4H-silicon carbide, ruthenium on the carbon site (Ru_C), 4H polytype, quasi-cubic C site, charge q = 0, defect density 1 × 10²⁰ cm⁻³ by r2SCAN + T-matrix and Boltzmann transport (remark: this method missed its lab check) → lattice thermal conductivity perpendicular to the c axis at 300 K 163 W/(m K), lattice thermal conductivity along the c axis at 300 K 145 W/(m K)